When an O dangling bond (backed by two Al) with F in place of the O near the interface of amorphous Al2O3 on monolayer MoS2 (within non-crystalline Al2O3, 2.0 Å from interface no. 2) is calculated with r2SCAN+rVV10 (remark: one site in one model; shallow levels aren't counted), the stable charge state q for all Fermi levels in the gap of the MoS2 monolayer is 0.00 e. When interstitial H near the interface of h-BN on monolayer MoS2 (3.6 Å into the h-BN from interface 2, bonded to 1 N at charge +1, bonded to 2 B at charge -1) is calculated with TASK (remark: one site in one model; shallow levels aren't counted; includes a wider rearrangement of the stack), the stable charge state q for all Fermi levels in the gap of the MoS2 monolayer is 1 e. We ran HISS on a vacant O site near the amorphous HfO2/monolayer MoS2 interface (at a depth of 4.2 Å in amorphous HfO2 from interface 1, 3-fold coordinated by Hf) (remark: one site in one model; shallow levels aren't counted; a lower structure may be missing) and found that its stable charge state q for all Fermi levels in the gap of the MoS2 monolayer is 2 e.